Simulation summary

crystal & symmetry & system & functional & remark & result \\
\hline
gallium(III) arsenide & - & Si–vacancy defect pair (SiAs–VAs), most stable geometry for each charge state & DFT (r2SCAN) & the pair may not be bound & lowest of the three principal elastic dipole components, charge -2, Fermi level pinned to the VBM (positive = lattice dilation) -17.7 eV; second-largest principal value of the elastic dipole tensor P_ij at q = -2 with the Fermi level at the valence band edge (positive sign for expansion) -16.2 eV; largest principal value of the elastic dipole tensor in charge state -2 with the Fermi level at the VBM (positive for lattice expansion) -1.8 eV \\
tetragonal BaTiO3(001) thin film (space group P4mm) with platinum (001) top and bottom electrodes shorted together & - & thickness 17 cation planes, BaO termination, fcc Pt electrodes matched to the film, ideal abrupt single-domain, top-interface outermost cation layer fully replaced by La, P away from the top interface, planes counted from the top interface (the one P points away from) & r2SCAN+rVV10 & not checked against measurements & out-of-plane polar cation–anion displacement in cation layer 1 0.04 Å; out-of-plane polar cation–anion displacement in cation layer 2 0.14 Å; out-of-plane polar cation–anion displacement in cation layer 3 0.18 Å; out-of-plane polar cation–anion displacement in cation layer 4 0.14 Å; out-of-plane polar cation–anion displacement in cation layer 5 0.15 Å; out-of-plane polar cation–anion displacement in cation layer 6 0.15 Å \\
reaction Ni(CH2CHCH2)(Cp)* → Ni(CH2CHCH2)* + (Cp)* on Ni/Si-terminated NiSi(111) precovered with 1.9 (Cp) per nm² & - & 1.54 nm² of surface per periodic cell & r2SCAN+rVV10//rev-vdW-DF2 & the same calculation in rev-vdW-DF2 missed its lab check on clean surfaces' barriers; a lower path may have been missed & activation barrier relative to the adsorbed reactant 0.91 eV; saddle-point energy with respect to the gaseous reactant -1.27 eV \\
bare Ta(110) & - & ordered monolayer of the carboxylic acid C12H24O3 (R-COOH → RCOO* + ½ H2, R = 11-hydroxyundecyl), 4.35 molecules per nm², 1 per cell & optB88-vdW on rev-vdW-DF2 geometries & not checked against measurements; a carboxylate has bent over, and binds through its carbon too & SAM formation energy per molecule vs the unfunctionalized surface and gas-phase precursor (negative if exothermic) -4.63 eV \\
amorphous In-Zn mixed oxide with a molar In-to-Zn ratio of 5:1 & - & O atom (neighbours Zn at 1.98 Å (which has 5 O), Zn at 2.02 Å (4 O), In at 2.11 Å (6 O), In at 2.40 Å (6 O)), defect-free quenched configuration #7 & LAK ΔSCF on r2SCAN geometries & not checked against measurements; a learned potential made the glass & E_B(O 1s) − ⟨E_B(O 1s, defect-free film)⟩ -0.17 eV \\
amorphous Ga-Zn oxide (Ga:Zn = 1:1) & - & O atom (bonded to 2 Ga and 1 Zn; 3.25 Å from the defect) at an O vacancy holding two H (charge 0; as two H on metals; the missing O was bonded to 2 Ga and 1 Zn; nearest metals Ga at 1.8 Å, Ga at 2.1 Å, Zn at 2.1 Å, Ga at 3.5 Å and Zn at 3.7 Å) & HSE06 on r2SCAN geometries & such values missed their lab check; a learned potential made the glass & NQCC C_Q for ¹⁷O 5.19 MHz \\
PF3 adsorbate on RhSi(011) in the MnP structure type (axis setting b < a < c), Si-terminated and precovered with 15.2 Si atoms per nm² & - & 1.58 nm² of surface per periodic cell & r2SCAN+rVV10//rev-vdW-DF2 & the same calculation in rev-vdW-DF2 missed its lab check on clean surfaces & adsorbate binding energy (negative = attractive) -0.37 eV \\
B-niobia & C2/c & B-for-Nb substitution (BNb) & r2SCAN with HSE06 band edges & a further charge may be stable & highest stable charge q 3 e; lower end of the stable charge-state range -2 e \\
rhombohedral bismuth(III) telluride & - & Ni-for-Bi substitution (NiBi), under the most favourable growth conditions for the dopant, Δμ_Ni = -0.14 eV and Δμ_Bi = -0.23 eV relative to the elemental phases & r2SCAN+rVV10 with HSE06 band edges & not checked against measurements & formation energy E_f of the defect with charge +1 for a Fermi level at the top of the valence band 1.33 eV; formation energy E_f of the defect with charge 0 for a Fermi level at the top of the valence band 1.37 eV; formation energy E_f of the defect with charge -1 for a Fermi level at the top of the valence band 1.48 eV; formation energy E_f of the defect with charge -2 for a Fermi level at the top of the valence band 2.39 eV; formation energy E_f of the defect with charge -3 for a Fermi level at the top of the valence band 3.36 eV; formation energy (E_F = E_g/2) 1.06 eV \\
CH3CH2I adsorbed on Ru(0001) precovered with 0.6 cymene per nm² & - & 1.59 nm² cell, cymene: p-cymene & r2SCAN+rVV10//rev-vdW-DF2 & the same calculation in rev-vdW-DF2 missed its lab check on clean surfaces & adsorbate binding energy (negative = attractive) -1.52 eV \\
interstitial C at the Σ11 (113)[1-10] symmetric tilt grain boundary in fluorite CoSi2 & - & one solute per 0.94 nm² of boundary area & RPBE & not checked against measurements; it's nearly two separate defects in one place & segregation energy from its most stable form, which pushes one Co off its site into an interstice, in bulk CoSi2 (negative if bound) (most stable site) -0.92 eV \\
zinc blende Si0.5Ge0.5 & - & Se-for-Si substitution (SeSi), an ordered alloy, charge +1, spin 1/2, about Td symmetry, nucleus: Ge with 4 Si at 2.40 Å, 7.69 Å from the atom with the most spin, mean of 12 alike & DD-PBE0 on HSE06 geometries & - & spin density integrated over the atom's Voronoi cell 0.004 electrons \\
Si(110) with an on-top H monolayer (one per top Si) plus an additional 1.6 HCl per nm² & - & recoil ejection of H from the surface, 1.25 nm² slab at 0 K, H launched along the outward normal from 1.12 Å below the top atom, 1 bond to substrate Si & DFT (r2SCAN) & this method missed its lab check on differences between elements' cohesive energies & energy cost of removing a neutral hydrogen atom with all atomic positions fixed 3.69 eV \\
the aqueous cleavage of the In-P bond of In(OH)2(H2O)-PH2 (a cluster model of InP) by OH⁻ & - & 1 further explicit water, etchant at 1 mol/L, an alternative to the lowest path found, hydrolysis & PBE0-D3(BJ)/SMD//B3LYP-D4 & this method missed its lab check; the vibrations don't confirm a saddle; the metal has fewer neighbors than in many solids, so may react far more easily than its film; the metal may hold too few waters; with so few waters the barrier may be far off; ωB97M-V's barriers on metals are below measured ones & Gibbs free energy of activation ΔG‡ at 25 °C for the greatest climb from the reactants or any previously reached minimum 117.1 kJ mol⁻¹ \\
a regular Si-O bond near the interface of amorphous La2O3 on amorphous SiO2 & - & 2.7 Å into the amorphous SiO2 from interface 1, total charge 0, reaction: Si-O + HCl → Si-Cl + H-O & HSE06 + transition-state theory with a kT/h prefactor & one path at one site in one model; may include a change elsewhere in the stack; not checked against measurements & common logarithm of the forward rate coefficient in s⁻¹, with zero-point correction, at 125 °C -24.9; common logarithm of the forward rate coefficient in s⁻¹, with zero-point correction, at 400 °C -9.2; log10 of the ZPE-corrected reverse rate constant in s⁻¹ at 125 °C -31.3; log10 of the ZPE-corrected reverse rate constant in s⁻¹ at 400 °C -13.0 \\
AlN(10-10) (clean surface) & - & etch step *Al + *NH2 + HCl(g) → *Al-Cl + NH3(g) (HCl turning NH2 into NH3; once the site has reacted with 2 HCl), computational cell spanning 0.93 nm² in the surface plane & HSE06-D3(BJ)//r2SCAN+rVV10 & not checked against measurements & reaction energy from separated reactants to separated products 0.30 eV \\
amorphous silicon oxycarbide with 9% C and no H (modelled as Si42C10O64) & - & reaction Si-O + H2S → Si-SH + H-O of one molecule with one Si-O bond, at one 1.63 Å bond picked as typical, with the attacked Si bonded to 4 O, and the leaving O to 2 Si at an angle of 134° to the bond & r2SCAN+rVV10 & barely checked against measurements; the glass is a bond-switching model; probably about 0.2 eV too low, to judge by coupled cluster on molecules & E(TS) − E(free molecule) − E(empty glass) 2.44 eV; activation energy relative to the molecule's lowest-energy state next to the bond 2.93 eV \\
bare rutile TiO2(110) & - & ligand transfer O* + SiF4 → O-SiF3* + F*, which hands F to a top Ti atom (originally bonded to 5 O), 1.15 nm² cell & RPBE//r2SCAN+rVV10 & not checked against measurements; sensitive to the slab's thickness & adsorption energy of the reactant in the initial state, negative when bound 0.26 eV; energy of reaction, separated reactants to product -0.41 eV \\
hydrolytic W–N bond cleavage with H3O⁺ in acidic aqueous solution (oxidised tungsten nitride surface modelled as a WO2(OH)-NHWO2OH cluster) & - & 3 additional explicit water molecules, 1 M etchant, hydrolysis & r2SCAN-D4/SMD//B3LYP-D4 & this method missed its lab check; includes the metal's uptake of water; the metal may hold too few waters; forms with a further bridge, which can be much lower, were left out & complexation free energy at 25 °C (reactant complex minus separated reactants) -39.7 kJ mol⁻¹; free energy barrier to W–N bond breaking measured from the isolated reactants at 25 °C -3.1 kJ mol⁻¹; Gibbs free energy of the product complex relative to the separated reactants at 25 °C -89.2 kJ mol⁻¹ \\
silicon carbodiimide nitride & Aea2 & Hf-for-Si substitution (HfSi), atoms exchanged with reservoirs of the pure elements & r2SCAN with HSE06 band edges & not converged with the cell's size; not checked against measurements & formation energy (E_F = E_g/2) -0.22 eV; lowest-formation-energy charge state at midgap 0.00 e \\
a-SiO2 (4.1 OH/nm²) & - & band of the O-H stretch of hydrogen-bonded OH bonded to Si (mixed with the O-H stretch of weakly hydrogen-bonded OH bonded to Si; the higher in wavenumber of 2 such; one mode per cell) at the reacting site before the step O-H* + O-Si(nPr)Cl2* → (O)2Si(nPr)Cl* + HCl (earlier: Si(nPr)Cl3 binds at O-H and loses Cl as HCl), cell covering 1.5 square nanometres & rev-vdW-DF2 & not checked against measurements; one small patch, and a learned potential made the glass & IR intensity per cell with the field normal to the surface 150 km/mol \\
formation of H2O and Zn(OH)(OTeH)(H2O)2 from H2O2 and Zn(OH)(TeH)(H2O)2 in aqueous solution & - & purely implicit solvation in pure water, undissociated molecules at 1 M & ωB97M-V/C-PCM//B3LYP-D4 & checked against only a few measurements & change in Gibbs energy on reaction at 25 °C -168.6 kJ mol⁻¹ \\
wurtzite GaN co-doped with Zn (16.7% of cation sites) and Ti (16.7% of cation sites) & - & uniform switching path through layered-hexagonal, (0001) film, ε_biax = 0%, one quasirandom Ga32Zn8Ti8N48 cell & r2SCAN+rVV10 & - & volume per cation site at the transition state 21.91 Å³; saddle-point c/a ratio 1.531; theoretical band-gap energy (at the transition state) 1.4 eV \\
short-circuited Pt(111)/wurtzite AlN(0001)/Pt(111) capacitor & - & 8 cation planes thick, fcc Pt strained to fit the film, abrupt single-domain model, with 1 N removed and 1 O added for each outermost cation at its top interface, polarized toward the top interface & RPBE on r2SCAN+rVV10 geometries & not checked against measurements; an electrode reconstructed & out-of-plane E-field in the film (negative if depolarizing) -13.6 MV/cm \\